{"formula": "reaction Zr(N(CH3)2)(Cp)* → Zr(N(CH3)2)* + (Cp)* on Al-terminated D023-ZrAl3(110)", "xc": "harmonic transition-state theory on r2SCAN+rVV10//rev-vdW-DF2", "remark": "the same calculation in rev-vdW-DF2 missed its lab check on barriers", "log10(kf/s⁻¹) at 200 °C": -11.1, "log10(kf/s⁻¹) at 300 °C": -6.6, "log10(kf/s⁻¹) at 400 °C": -3.5, "log₁₀(k_−1/s⁻¹), reverse step, per site with θ = 1 for each reacting adsorbate, T = 300 °C": 6.9}
{"formula": "In-Ga-Zn oxide (amorphous, 5:1:6 metal atomic ratio)", "case": "In atom (bonded to 5 O; 3.60 Å from the defect) at an O vacancy (charge 0; the missing O was bonded to 3 In; nearest metals In at 1.5 Å, In at 2.2 Å, In at 2.6 Å, In at 3.5 Å and Zn at 3.5 Å)", "xc": "r2SCAN", "remark": "such values missed their lab check, which had only other elements; a learned potential made the glass; includes a lasting rearrangement of the glass", "¹¹⁵In NMR quadrupolar coupling parameter C_Q [MHz]": -348, "quadrupole asymmetry parameter η": 0.54}
{"formula": "amorphous In-Zn-O with In:Zn = 1:2", "case": "O atom (bonded to 2 In and 1 Zn; 3.33 Å from the defect) at interstitial H (charge -1; as a hydroxyl; nearest metals Zn at 2.4 Å, Zn at 2.5 Å, In at 2.9 Å, Zn at 3.0 Å and In at 3.1 Å)", "xc": "r2SCAN", "remark": "not checked against measurements; a learned potential made the glass; it may ionize in a larger cell; metals trap two of the electrons, and in HSE06 such forms are almost never as stable as charge +1; includes a lasting rearrangement of the glass; without the cell's charged background, about 0.2 eV higher per unit of positive charge; with the core hole its sign may differ", "initial-state chemical shift of the O 1s binding energy from its mean in the defect-free film [eV]": -0.44, "initial-state chemical shift of the O 1s XPS binding energy from the same atom's defect-free value [eV]": -0.27}
{"formula": "gas-phase reaction TaCl5 + HBr → TaBrCl4 + HCl", "xc": "ωB97M-V//ωB97X-D3(BJ)", "κ_Eckart (highest TS, 100 °C)": 1.2, "κ_Eckart (highest TS, 200 °C)": 1.1, "κ_Eckart (highest TS, 300 °C)": 1.1, "κ_Eckart (highest TS, 400 °C)": 1.1}
{"formula": "amorphous Ga-Zn-O with Ga:Zn = 2:1", "case": "O atom (of a hydroxyl; neighbours Zn at 1.89 Å (which has 4 O), Zn at 1.89 Å (4 O); H at 0.992 Å; 0.99 Å from the defect) at interstitial H (charge +1; as a hydroxyl; nearest metals Zn at 2.3 Å, Ga at 2.4 Å, Zn at 2.5 Å, Ga at 2.7 Å and Ga at 3.2 Å), spectral broadening 1 eV, measured ZnO peak used as the energy calibration standard", "xc": "LAK with a full core hole on r2SCAN geometries", "remark": "such values missed their lab check; a learned potential made the glass; includes a lasting rearrangement of the glass", "oxygen K-edge XAS onset (0.25 Mb cross-section threshold) [eV]": 533.20, "spectral centroid Ec of the oxygen K-edge absorption in the range 528 to 548 eV [eV]": 539.68, "photon energy of the 1st of 3 absorption maxima at the oxygen K edge [eV]": 538.3, "energy of the 2nd of 3 peaks in the O K-edge XANES [eV]": 540.3, "O K-edge photoabsorption peak location (no. 3 of 3) [eV]": 545.1}
{"formula": "CH2CCHCCH on Al/Ir-terminated IrAl(110) at an initial Al adatom coverage of 11.7 × 10¹⁴ cm⁻²", "case": "1.02 nm² surface supercell", "xc": "r2SCAN+rVV10//rev-vdW-DF2", "remark": "the same calculation in rev-vdW-DF2 missed its lab check on clean surfaces; the surface itself rearranges; an adsorbed state may be short-lived", "binding energy to the surface (negative if bound) [eV]": -4.12, "ΔE_ads relative to the clean surface (positive = weaker adsorption) [eV]": -0.03}
{"formula": "OH⁻/N(CH3)4⁺ etching of the Si-H bond of the Si(GeH3)3-H cluster (model for SiGe) in water", "case": "extra explicit H2O: 3, etchant: 1 mol/L, preassociated, mechanism: associative", "xc": "ωB97M-V/SMD//B3LYP-D4", "remark": "this method missed its lab check; the change with temperature is unreliable", "Gibbs free energy barrier at 80 °C (largest rise from the reactants or any preceding minimum) [kJ mol⁻¹]": 91.4, "log10 of the reaction rate per bond in 1/s from the Eyring equation at 80 °C with the preassociated etchant complex at 1 M": -0.6}
{"formula": "the reaction CH2CCH* → CH2C* + CH* on Mo/Si-terminated tetragonal MoSi2(110)", "xc": "rev-vdW-DF2", "C–C distance at the transition state (breaking bond) [Å]": 2.01, "magnitude of the TS imaginary frequency with the slab atoms held fixed [1/cm]": 254, "q_ads(TS), net Bader charge [e]": -1.76, "ZPE correction to the forward barrier [eV]": -0.12}